According to B3LYP-D4/C-PCM with no outer waters, the [Ti(NH3)(OH)4(H2O)] species in an aqueous medium (distorted octahedral, singlet) has a largest harmonic wavenumber of 3844 cm-1.
At the B3LYP-D4/C-PCM with no outer waters level, [In(C6H18N4)(H2O)2]³⁺(aq) (distorted octahedral, singlet, ligand bound by 4 amine N; ligand, in any protonation state: triethylenetetramine) shows a largest harmonic wavenumber of 3803 cm-1.
At the B3LYP-D4/C-PCM with no outer waters level, the monoanion [Ba(C4H4O6)(OH)(H2O)5]⁻ in water solution (distorted dodecahedral, singlet, ligand bound by 2 carboxyl O, protonated at alcohol O ×2; ligand, in any protonation state: L-tartrate) shows a largest harmonic wavenumber of 3847 cm-1.
At the B3LYP-D4/C-PCM with no outer waters level, aqueous [MoO2(C4H4O5)(OH)(H2O)]⁻ (distorted octahedral, singlet, ligand bound by 1 alcohol O and 1 carboxyl O, protonated at carboxyl O; ligand, in any protonation state: L-malate) shows a largest harmonic wavenumber of 3806 cm-1.
At the B3LYP-D4/C-PCM with no outer waters level, aqueous [Sb(C2H4NO2)2(OH)(H2O)] (distorted pentagonal pyramidal, singlet, ligand bound by 2 amine N and 2 carboxyl O; ligand, in any protonation state: glycinate) shows a largest harmonic wavenumber of 3826 cm-1.
At the B3LYP-D4/C-PCM with no outer waters level, aqueous [TiO(C6H5O3)(OH)3]²⁻ (distorted octahedral, singlet, ligand bound by 1 carbonyl O and 1 phenolic O; ligand, in any protonation state: maltolate) shows a largest harmonic wavenumber of 3819 cm-1.
According to B3LYP-D4/C-PCM with no outer waters, the [Cr(C2H8N2)(OH)(H2O)3]2+ cation in aqueous media (octahedral, quartet, ligand bound by 2 amine N; ligand, in any protonation state: ethylenediamine) has a largest harmonic wavenumber of 3806 cm-1.
According to B3LYP-D4/C-PCM with no outer waters, the [In(C2H3N3)2(OH)(H2O)3]2+ cation in aqueous media (octahedral, singlet, ligand bound by 2 ring N, protonated at ring N ×2; ligand, in any protonation state: 1,2,4-triazole) has a largest harmonic wavenumber of 3806 cm-1.
According to B3LYP-D4/C-PCM with no outer waters, aqueous [Rh(C6H5N3)(H2O)5]³⁺ (octahedral, singlet, ligand bound by 1 ring N, protonated at ring N; ligand, in any protonation state: benzotriazole) has a largest harmonic wavenumber of 3766 cm-1.
At the B3LYP-D4/C-PCM with no outer waters level, [VO(H2PO4)(H2O)4]+ in aqueous media (distorted octahedral, doublet, ligand bound by 1 phosphoryl O, protonated at phosphoryl O ×2; ligand, in any protonation state: phosphate) shows a largest harmonic wavenumber of 3819 cm-1.
At the B3LYP-D4/C-PCM with no outer waters level, the monoanion [WO2(C9H6NO)(OH)2]⁻ in water solution (distorted octahedral, singlet, ligand bound by 1 phenolic O and 1 ring N; ligand, in any protonation state: 8-hydroxyquinolinate) shows a largest harmonic wavenumber of 3805 cm-1.
According to B3LYP-D4/C-PCM with no outer waters, [Mo(C3H2O4)(H2O)4]+ in aqueous media (octahedral, quartet, ligand bound by 2 carboxyl O; ligand, in any protonation state: malonate) has a largest harmonic wavenumber of 3796 cm-1.
At the B3LYP-D4/C-PCM with no outer waters level, the monoanion [Sc(C6H4O2)2(H2O)2]⁻ in water solution (distorted octahedral, singlet, ligand bound by 4 phenolic O; ligand, in any protonation state: catecholate) shows a largest harmonic wavenumber of 3833 cm-1.